[ωB97X-D3(BJ)] gaseous GaMe2(hfac)⁻, doublet, anion of: (hexafluoroacetylacetonato)dimethylgallium: zero-point energy = 3.719 eV
[optB88-vdW//rev-vdW-DF2] Cl adatom layer on the (0001) face of ruthenium, slab cell with a surface area of 1.02 nm² (remark: a forced packing, past saturation): average formation energy per adsorbed species at 12.8 per square nanometre, relative to Cl₂ in the gas phase = -1.47 eV
[r²SCAN] P substituted for Si at the Σ3 (112)[11̄0] STGB in cubic fluorite-type CoSi₂, solute swapped for a Si atom 1.2 Å from the plane of the boundary, one per 1.04 nm² of boundary area (remark: not checked against measurements): segregation energy E_seg (zero: solute substituting in bulk CoSi₂, negative: bound) = -0.02 eV
[ωB97M-V//ωB97X-D3(BJ)] gaseous MnH, name: manganese monohydride (remark: the quintet is spin-contaminated, so the true gap may differ much; a ground state's spin is unsure): quintet electronic energy relative to the septet = -0.09 eV
[r2SCAN-D4//ωB97X-D3(BJ)] dissociative electron capture by gaseous ZnCl₂(OH₂) to form the ZnCl₂⁻ anion and neutral H₂O (remark: not checked against measurements): thermochemical onset at 0 K = -0.63 eV
[r2SCAN+rVV10] amorphous Ta2O5 with 4.7 OH per nm², reaction Ru(tmm)(CO)3 → Ru(tmm)(CO)2* + CO (Ru(tmm)(CO)3 = tricarbonyl(trimethylenemethane)ruthenium) at a full inhibitor layer of butanethiol (bound by BuSH + OH* → C4H9S* + H2O; 3.1 per nm²), less one molecule per cell,, 1.27 nm² cell (remark: not checked against measurements; an unconfirmed saddle; one patch of a glass that a learned potential made; the slab has a lower form): ETS relative to the separated reactants = 1.26 eV, Ea from the adsorbed state = 2.24 eV, inhibitor-induced shift in transition-state energy (inhibited minus uninhibited surface, each at its best site) = 0.57 eV
[HSE06] zircon-type hafnium(IV) silicate, P substitutional on Si, charge -2, spin 1/2, about C1 symmetry, nucleus: Hf with 8 O at 2.03 to 2.29 Å, 3.47 Å from the atom with the most spin (remark: this charge is never the stable one; the isotropic part lacks core polarization): ¹⁷⁷Hf Fermi contact hyperfine interaction = -4.65 MHz, ¹⁷⁷Hf anisotropic hyperfine parameter b (A∥ = a + 2b) = -0.21 MHz
[r2SCAN ΔSCF on r2SCAN+rVV10 geometries] α-cristobalite SiO2(101) with 4.9 single silanols per nm², N atom (in C6H20Hf2N3O3; bonded to 2 C and Hf; one of 3 alike) of the adsorbed product of the step Hf-O-H* + Hf(NMe2)4 → Hf-O-Hf(NMe2)3* + HNMe2 (earlier: HfCl4 binds at O-H and loses Cl as HCl, then H2O replaces the grafted group's Cl with OH, releasing HCl (three times)), coverage 0.61 per nm² (remark: its lab check passed, but had no case like this; the product may have lower forms): N 1s core-electron binding energy (CEBE) from the adsorbate-free substrate's vacuum level on a scale anchored to one measured line = 402.93 eV
[ωB97M-V//ωB97X-D3(BJ)] reaction PH₂(CF₃)(g) + e⁻ → PH₂⁺(g) + CF₃(g) + 2e⁻ (remark: not checked against measurements): thermochemical onset at 0 K = 12.84 eV
[harmonic transition-state theory on optB88-vdW//rev-vdW-DF2] MoOF₄(ads) → MoF₄(ads) + O(ads) on the Mo(321) surface (remark: the same calculation in rev-vdW-DF2 missed its lab check on barriers; it probably has a faster way to split; no saddle, as the path falls straight to the products): base-10 logarithm of the forward reaction rate constant in s⁻¹ at 200 °C = 11.2, base-10 logarithm of the forward reaction rate constant in s⁻¹ at 300 °C = 11.4, base-10 logarithm of the forward reaction rate constant in s⁻¹ at 400 °C = 11.6, lg(k_rev/s⁻¹) at 300 °C, site-normalised, unit coverages = 2.0, log10 of the reactive sticking coefficient at 300 °C = 0.0
[r²SCAN] Ti/C co-substituted wurtzite Al₀.₆₇Sc₀.₃₃N (4.17% of cation sites Ti, 4.17% of anion sites C), zero stress, one Al₃₀Sc₁₆Ti₂C₂N₄₆ special quasirandom structure (SQS) (remark: the same calculation in HSE06 missed its lab check): calculated band gap (counting any defect levels) = 3.08 eV
[LAK on r2SCAN geometries] F-43m 3C-SiC with Sn impurities filling 3.7% of the C sites (N_Sn = 1.8×10²¹ cm⁻³), periodically repeated neutral dopants, lattice constants fixed at the undoped r2SCAN values, no SOC (remark: not checked against measurements; the valence band edge is ill-defined): calculated mean energy of the lowest impurity band in the gap (above the valence band edge) = 0.43 eV, calculated bottom of the lowest impurity band in the gap (above the valence band edge) = -0.08 eV, calculated top of the lowest impurity band in the gap (above the valence band edge) = 1.54 eV, filling of the lowest impurity band in the gap = 100 %, share on Sn of the lowest impurity band in the gap = 36 %, share on Sn's neighbors of the lowest impurity band in the gap = 24 %